Computed values

Calculations on Mg9Na7Sr8 in P-3m1, no. 164 with r²SCAN, quasi-harmonic to first order yield a mean linear thermal expansion at 300 K by r2SCAN of 27.5 10⁻⁶/K, a mean Grüneisen parameter at 300 K by r2SCAN of 1.21 and a thermal pressure coefficient at 300 K by r2SCAN of 1.38 MPa/K.